DFT results

Within r2SCAN+rVV10, orthorhombic KRbS (Pnma) is found to have a volume of 32 Å³ per atom.